BaCaAu₂Zn₂ (space group P3̄m1) was studied in r²SCAN, where its interband part of Im ε(ω) at a photon energy of 3 eV equals 5.1 and its interband part of Im ε(ω) at a photon energy of 5 eV equals 5.7.

Y₄Rh₃Zn (space group P4/mmm) was studied in r²SCAN, where its interband part of Im ε(ω) at a photon energy of 3 eV equals 10 and its interband part of Im ε(ω) at a photon energy of 5 eV equals 10.

Rh₂Zn (space group Cm) was studied in r²SCAN, where its interband part of Im ε(ω) at a photon energy of 3 eV equals 13 and its interband part of Im ε(ω) at a photon energy of 5 eV equals 6.2.

SrGaSn (space group P6̄m2) was studied in r²SCAN, where its interband part of Im ε(ω) at a photon energy of 0.5 eV equals 1.2, its interband part of Im ε(ω) at a photon energy of 0.75 eV equals 25, its interband part of Im ε(ω) at a photon energy of 1 eV equals 15, its interband part of Im ε(ω) at a photon energy of 1.25 eV equals 9.3, its interband part of Im ε(ω) at a photon energy of 1.5 eV equals 9.9 and its interband part of Im ε(ω) at a photon energy of 2 eV equals 12.

Within r²SCAN, Mg6Ga5 (space group C2/m) is found to have an interband part of Im ε(ω) at a photon energy of 0.5 eV of 134, an interband part of Im ε(ω) at a photon energy of 0.75 eV of 92, an interband part of Im ε(ω) at a photon energy of 1 eV of 65, an interband part of Im ε(ω) at a photon energy of 1.25 eV of 51, an interband part of Im ε(ω) at a photon energy of 1.5 eV of 42 and an interband part of Im ε(ω) at a photon energy of 2 eV of 26.

CaTaIr₂Al (space group I4̄m2) was studied in r²SCAN, where its interband part of Im ε(ω) at a photon energy of 0.5 eV equals 62, its interband part of Im ε(ω) at a photon energy of 0.75 eV equals 35, its interband part of Im ε(ω) at a photon energy of 1 eV equals 25, its interband part of Im ε(ω) at a photon energy of 1.25 eV equals 25, its interband part of Im ε(ω) at a photon energy of 1.5 eV equals 18 and its interband part of Im ε(ω) at a photon energy of 2 eV equals 14.

Within r²SCAN, Sr₂Ni₃Ge₅ (space group Ibam) is found to have an interband part of Im ε(ω) at a photon energy of 0.5 eV of 80, an interband part of Im ε(ω) at a photon energy of 0.75 eV of 49, an interband part of Im ε(ω) at a photon energy of 1 eV of 34, an interband part of Im ε(ω) at a photon energy of 1.25 eV of 25, an interband part of Im ε(ω) at a photon energy of 1.5 eV of 19 and an interband part of Im ε(ω) at a photon energy of 2 eV of 12.

Within r²SCAN+rVV10, BaSrPd (space group P3m1) is found to have an interband part of Im ε(ω) at a photon energy of 3 eV of 4.6 and an interband part of Im ε(ω) at a photon energy of 5 eV of 3.3.

La₂MnAuC (space group P4/mmm) was studied in r²SCAN, where its interband part of Im ε(ω) at a photon energy of 0.5 eV equals 44, its interband part of Im ε(ω) at a photon energy of 0.75 eV equals 29, its interband part of Im ε(ω) at a photon energy of 1 eV equals 32, its interband part of Im ε(ω) at a photon energy of 1.25 eV equals 22, its interband part of Im ε(ω) at a photon energy of 1.5 eV equals 19 and its interband part of Im ε(ω) at a photon energy of 2 eV equals 14.

Ca₃Pt (space group Pnma) was studied in r²SCAN, where its interband part of Im ε(ω) at a photon energy of 3 eV equals 3.5 and its interband part of Im ε(ω) at a photon energy of 5 eV equals 3.7.

ZrCu₂ (space group P6/mmm) was studied in r²SCAN, where its interband part of Im ε(ω) at a photon energy of 0.5 eV equals 49, its interband part of Im ε(ω) at a photon energy of 0.75 eV equals 45, its interband part of Im ε(ω) at a photon energy of 1 eV equals 44, its interband part of Im ε(ω) at a photon energy of 1.25 eV equals 45, its interband part of Im ε(ω) at a photon energy of 1.5 eV equals 46 and its interband part of Im ε(ω) at a photon energy of 2 eV equals 25.

Zr3Fe2Zn3 (space group P-62m) was studied in r²SCAN, where its interband part of Im ε(ω) at a photon energy of 3 eV equals 13 and its interband part of Im ε(ω) at a photon energy of 5 eV equals 7.7.

Mg₅Pd₆P (space group Cmmm) was studied in r²SCAN, where its interband part of Im ε(ω) at a photon energy of 3 eV equals 8.2 and its interband part of Im ε(ω) at a photon energy of 5 eV equals 5.7.

LaIn₄ (space group Imma) was studied in r²SCAN, where its interband part of Im ε(ω) at a photon energy of 3 eV equals 12 and its interband part of Im ε(ω) at a photon energy of 5 eV equals 5.7.

Pd₇Cu₂ (space group P3̄1m) was studied in r²SCAN, where its interband part of Im ε(ω) at a photon energy of 0.5 eV equals 78, its interband part of Im ε(ω) at a photon energy of 0.75 eV equals 51, its interband part of Im ε(ω) at a photon energy of 1 eV equals 37, its interband part of Im ε(ω) at a photon energy of 1.25 eV equals 29, its interband part of Im ε(ω) at a photon energy of 1.5 eV equals 25 and its interband part of Im ε(ω) at a photon energy of 2 eV equals 17.

Within r²SCAN, BaZn3As3 (space group Pm-3n) is found to have an interband part of Im ε(ω) at a photon energy of 0.5 eV of 6.7, an interband part of Im ε(ω) at a photon energy of 0.75 eV of 15, an interband part of Im ε(ω) at a photon energy of 1 eV of 11, an interband part of Im ε(ω) at a photon energy of 1.25 eV of 4.3, an interband part of Im ε(ω) at a photon energy of 1.5 eV of 2.1 and an interband part of Im ε(ω) at a photon energy of 2 eV of 2.9.

Within r²SCAN, Tm₅In₃ (space group P6₃/mcm) is found to have an interband part of Im ε(ω) at a photon energy of 3 eV of 7.1 and an interband part of Im ε(ω) at a photon energy of 5 eV of 9.5.

Within r²SCAN, ZnIn₂ (space group Fm3̄m) is found to have an interband part of Im ε(ω) at a photon energy of 3 eV of 11 and an interband part of Im ε(ω) at a photon energy of 5 eV of 1.8.

CaIr₂Al₂ (space group P4/mbm) was studied in r²SCAN, where its interband part of Im ε(ω) at a photon energy of 0.5 eV equals 34, its interband part of Im ε(ω) at a photon energy of 0.75 eV equals 29, its interband part of Im ε(ω) at a photon energy of 1 eV equals 31, its interband part of Im ε(ω) at a photon energy of 1.25 eV equals 22, its interband part of Im ε(ω) at a photon energy of 1.5 eV equals 18 and its interband part of Im ε(ω) at a photon energy of 2 eV equals 18.

La4GeS3 (space group I4/mmm) was studied in r²SCAN+rVV10, where its interband part of Im ε(ω) at a photon energy of 0.5 eV equals 14, its interband part of Im ε(ω) at a photon energy of 0.75 eV equals 8.5, its interband part of Im ε(ω) at a photon energy of 1 eV equals 4.2, its interband part of Im ε(ω) at a photon energy of 1.25 eV equals 5.8, its interband part of Im ε(ω) at a photon energy of 1.5 eV equals 6.3 and its interband part of Im ε(ω) at a photon energy of 2 eV equals 6.4.

Within r²SCAN, La₂YRu (space group Cmcm) is found to have an interband part of Im ε(ω) at a photon energy of 0.5 eV of 72, an interband part of Im ε(ω) at a photon energy of 0.75 eV of 60, an interband part of Im ε(ω) at a photon energy of 1 eV of 42, an interband part of Im ε(ω) at a photon energy of 1.25 eV of 33, an interband part of Im ε(ω) at a photon energy of 1.5 eV of 25 and an interband part of Im ε(ω) at a photon energy of 2 eV of 20.

Within r²SCAN, Ti₂Rh₅Ge (space group Pbam) is found to have an interband part of Im ε(ω) at a photon energy of 0.5 eV of 39, an interband part of Im ε(ω) at a photon energy of 0.75 eV of 32, an interband part of Im ε(ω) at a photon energy of 1 eV of 35, an interband part of Im ε(ω) at a photon energy of 1.25 eV of 29, an interband part of Im ε(ω) at a photon energy of 1.5 eV of 28 and an interband part of Im ε(ω) at a photon energy of 2 eV of 34.

Ca₃RhIn₃Sn₂ (space group P6̄2m) was studied in r²SCAN, where its interband part of Im ε(ω) at a photon energy of 3 eV equals 13 and its interband part of Im ε(ω) at a photon energy of 5 eV equals 5.4.

Within r²SCAN+rVV10, La₅RhS₄ (space group I4/mmm) is found to have an interband part of Im ε(ω) at a photon energy of 3 eV of 6.9 and an interband part of Im ε(ω) at a photon energy of 5 eV of 5.3.

Zr₅Mn₄Fe (space group P4/mmm) was studied in r²SCAN, where its interband part of Im ε(ω) at a photon energy of 0.5 eV equals 63, its interband part of Im ε(ω) at a photon energy of 0.75 eV equals 43, its interband part of Im ε(ω) at a photon energy of 1 eV equals 26, its interband part of Im ε(ω) at a photon energy of 1.25 eV equals 17, its interband part of Im ε(ω) at a photon energy of 1.5 eV equals 16 and its interband part of Im ε(ω) at a photon energy of 2 eV equals 12.

Within r²SCAN, CaYIr2Ge4 (space group Immm) is found to have an interband part of Im ε(ω) at a photon energy of 3 eV of 11 and an interband part of Im ε(ω) at a photon energy of 5 eV of 9.9.

Ru₄AlSi₃ (space group I4/mmm) was studied in r²SCAN, where its interband part of Im ε(ω) at a photon energy of 3 eV equals 14 and its interband part of Im ε(ω) at a photon energy of 5 eV equals 7.4.

Within r²SCAN, YCu₂Si₂ (space group I4/mmm) is found to have an interband part of Im ε(ω) at a photon energy of 3 eV of 15 and an interband part of Im ε(ω) at a photon energy of 5 eV of 9.2.

Within r²SCAN, MgIr₃ (space group Imm2) is found to have an interband part of Im ε(ω) at a photon energy of 3 eV of 21 and an interband part of Im ε(ω) at a photon energy of 5 eV of 6.8.

Within r²SCAN, MgV2Ru3 (space group P4/mmm) is found to have an interband part of Im ε(ω) at a photon energy of 3 eV of 27 and an interband part of Im ε(ω) at a photon energy of 5 eV of 10.

Within r²SCAN, Hf₂AlC (space group R3̄m) is found to have an interband part of Im ε(ω) at a photon energy of 3 eV of 15 and an interband part of Im ε(ω) at a photon energy of 5 eV of 6.4.

Within r²SCAN, HfNbNiGe2 (space group C2/m) is found to have an interband part of Im ε(ω) at a photon energy of 3 eV of 16 and an interband part of Im ε(ω) at a photon energy of 5 eV of 11.